{"compound": "orthorhombic K2ReI3Cl3", "space_group": "Fmm2, no. 42", "method": "AM05", "remark": "doubtful: it includes the strain energy of another functional's geometry", "ΔH_mix relative to K2ReI6 (Fm-3m) and K2ReCl6 (Fm-3m) [meV/atom]": 17.13}